When CaAu [Cmcm] is calculated with DFT (r2SCAN), the density of electronic states at ε<sub>F</sub> is 0.63 per eV per atom.
When MgCu5 [Cmmm] is calculated with DFT (r2SCAN), the average Bader volume of Mg is 5.1 Å^3 and the average Bader volume of Cu is 13.9 Å^3.
We ran DFT (r2SCAN) on BaMn<sub>2</sub>AsN<sub>2</sub> [No. 2] and found that its nearest-neighbour bond length d(Mn–N) is 1.74 angstrom, its nearest-neighbour bond length d(Mn–As) is 2.43 angstrom and its nearest-neighbour bond length d(Ba–N) is 2.75 angstrom.
We ran DFT (r2SCAN) on EuScGe [No. 139] and found that its density of electronic states at ε<sub>F</sub> is 0.34 per eV per atom.
We ran DFT (r2SCAN) on Sc<sub>3</sub>PtIn<sub>3</sub>Ge<sub>2</sub> [No. 189] and found that its CIE 1976 lightness is 77, its CIELAB a* is 3, its colour coordinate b* is -1 and its chroma C* is 3.
We ran r2SCAN+U on MnV<sub>3</sub>O<sub>8</sub> [No. 8] and found that its calculated band gap E<sub>g</sub> of the nonmetallic spin channel is 3.19 eV.
When Pd<sub>8</sub>Sn<sub>2</sub>P [No. 12] is calculated with DFT (r2SCAN), the density of electronic states at ε<sub>F</sub> is 0.33 per eV per atom.
When Zr4Fe5Al [P4/mmm] is calculated with DFT (r2SCAN), the reflectance at 450 nm is 54 %, the reflectance at 550 nm is 53 %, the reflectance at 633 nm is 56 % and the reflectance at 650 nm is 56 %.
When MgNiO3 [Pnma] is calculated with r2SCAN+U, the energy separation between the two highest valence bands is 0.00 eV.
We ran r2SCAN+U on La<sub>2</sub>CrO<sub>5</sub> [No. 62] and found that its electron effective mass along the b axis is 9.7 m_e and its electron mass parallel to the c-axis is 15 m_e.
We ran DFT (r2SCAN) on Y<sub>5</sub>RuPd<sub>4</sub> [No. 123] and found that its nearest-neighbour bond length d(Y–Ru) is 2.95 angstrom and its nearest-neighbour bond length d(Y–Pd) is 3.00 angstrom.
When La<sub>5</sub>Ni<sub>2</sub>Te [No. 140] is calculated with DFT (r2SCAN), the resistivity–mean free path product along the worst axis is 28.9 ×10⁻¹⁶ Ω m².
We ran DFT (r2SCAN) on CaAg12 [I4/mmm] and found that its hyperbolic window width is 0.00 eV and its mean imaginary part of the interband dielectric function from 800 to 2500 nm is 33.
We ran r2SCAN + spin-orbit coupling on Cd2OS [Cm] and found that its spin splitting of the valence band is 1 meV and its CB spin splitting is 0.00 meV.
When TaVMo<sub>2</sub> [No. 123] is calculated with DFT (r2SCAN), the ratio of absorption cross-section to particle volume for a small sphere suspended in water at wavelengths of 400 to 700 nm is 11 μm²/μm³ and the ratio of absorption cross-section to particle volume for a small sphere suspended in water at wavelengths of 700 to 1350 nm is 4.2 μm²/μm³.
We ran DFT (r2SCAN) on Rb2Ca2(SO4)3 [P213] and found that its energy above the convex hull is 2 meV atom⁻¹, its E<sub>coh</sub> per atom is 4.82 eV/atom and its density is 3.00 g/cc.
When InTi<sub>3</sub>Se<sub>6</sub> [No. 148] is calculated with r2SCAN+rVV10, the enthalpy of formation is -1.2 eV/atom.
We ran DFT (r2SCAN) on ErS [Fm-3m] and found that its intraband plasma frequency is 7.27 eV, its root-mean-square Fermi velocity is 9.84 ×10⁵ m/s and its product of electrical resistivity ρ and carrier mean free path λ is 9.65 ×10⁻¹⁶ Ω m².
We ran DFT (r2SCAN) on yttrium selenate (Y<sub>2</sub>(SeO<sub>4</sub>)<sub>3</sub>) [No. 167] and found that its average Bader volume of Y is 12.7 Å^3, its average Bader volume of Se is 8.3 Å^3 and its average Bader volume of O is 18.6 Å^3.
When Y<sub>2</sub>Cu<sub>2</sub>Al [No. 71] is calculated with DFT (r2SCAN), the V<sub>zz</sub> at the Al nucleus is 0.78 ×10²¹ V/m², the η of the EFG at Al is 0.29, the absolute value of eQV_zz/h at the aluminum nucleus is 2.75 MHz and the frequency of the uppermost Al NQR line is 0.811 MHz.
When Pt<sub>8</sub>Cu<sub>2</sub>In [No. 12] is calculated with DFT (r2SCAN), the enthalpy of formation is -0.2 eV/atom.
We ran r2SCAN+rVV10 on K<sub>2</sub>P<sub>3</sub> [No. 70] and found that its average K Bader charge is 0.79 e and its average P Bader charge is -0.53 e.
When Cs<sub>6</sub>VCl<sub>8</sub> [No. 225] is calculated with r2SCAN+U+rVV10, the calculated smallest direct band-gap energy E<sub>g</sub>,dir is 2.45 eV.
When LaMgAg<sub>2</sub>Au<sub>4</sub> [No. 166] is calculated with DFT (r2SCAN), the average La Bader charge is 1.71 e, the average Mg Bader charge is 1.63 e, the average Ag Bader charge is 0.03 e and the average Au Bader charge is -0.85 e.